First-principles data

Compound & Case & Method & Remark & Result \\
\hline
H interstitial close to the Si(001)/Si$_{2}$N$_{2}$O interface & 0.8 Å deep into amorphous Si$_{2}$N$_{2}$O (interface 1), Q = +1 bonded to 1 Si, Q = -1 bonded to 1 Si, Fermi level at the Si valence band maximum, with respect to H$_{2}$ molecules & HISS & one site in one model; includes a wider rearrangement of the stack; not checked against measurements & E^f (q = +1) -0.47 eV; E^f (q = 0) 0.36 eV \\
[CH3][N]1[SiH2]2[N]([CH3])[C]12[CH3] adsorbed on Ni/Si-terminated NiSi(010) (axes b < a < c) & - & RPBE//rev-vdW-DF2 & the same calculation in rev-vdW-DF2 missed its lab check; a bond is so stretched that an adsorbate may be little more than its pieces; some starts fell apart, so it may be short-lived & formation energy (gas-phase reference states: CH$_{4}$, NH$_{3}$, SiH$_{4}$, H$_{2}$) 4.89 eV \\
SiH$_{2}$I/CH$_{3}$-covered tetragonal WSi$_{2}$(112) (Si-terminated, 4.8 CH$_{3}$/nm²) & A = 1.24 nm² & r2SCAN+rVV10//rev-vdW-DF2 & the same calculation in rev-vdW-DF2 missed its lab check on clean surfaces; the surface itself rearranges & E$_{form}$ (ref. SiH$_{4}$(g), HI(g), H$_{2}$(g)) -1.24 eV \\
interstitial O near the interface of SiO2 on Si(001) & 0.4 Å into the Si from interface 1, bonded to 2 Si at charge +2, bonded to 2 Si at charge -2, Fermi level at the VBM of Si, against O2 molecules & HISS & one site in one model; includes a wider rearrangement of the stack; the defect moves or rebonds away from this site; its depth differs with its charge; not checked against measurements & E^f (q = +2) -1.47 eV; E^f (q = +1) -1.48 eV \\